Simulation summary

formula; symmetry; system; method; remark; result; lab value
RbNbSe3; No. 36; (001)-plane biaxial strain: -1%; PBEsol; -; lowest optical phonon at the zone centre (negative if imaginary) -27.52 cm⁻¹; -
cubic rubidium magnesium chloride; -; (110)-plane biaxial strain: +1%; AK13; -; theoretical band gap 6.70 eV; -
BaSrO4; Cmmm; -1% biaxial strain in the (100) plane; r2SCAN; doubtful: two programs disagree under PBEsol; static permittivity 19.0; -
La4Sc2O9; No. 164; -; DD-RSH-CAM; -; theoretical smallest direct gap 5.921 eV; -
cuprous telluride; No. 194; -; r2SCAN; -; theoretical band gap 0.00 eV; Cu2Te (phase not stated): optical gap = 1.08 eV
IrPtAg2Cu6; No. 6; -; r2SCAN+rVV10; -; volume 13.3 Å³ per atom; -
Pd4S; P-421c; -; HSE03; -; lowest optical phonon at the zone centre (negative if imaginary) 37.92 cm⁻¹; -
K2CdSiTe4; I-42m; +1.2% shear strain between [110] and [001]; r2SCAN; -; "mean distance to the nearest neighbour 2.844 Å; shortest distance from Cd to its first shell of neighbours 2.871 Å; longest distance from Cd to its first shell of neighbours 2.873 Å"; -